crystal & space group & theory & volumetric mass density [g cm⁻³] & signed distance to the hull of all other phases (positive above) [meV/atom] & cohesive energy E$_c$ [eV/atom] \\
\hline
HgSnCl$_3$ & No. 12 & r²SCAN+rVV10 & 5.25 & 26 & 2.63 \\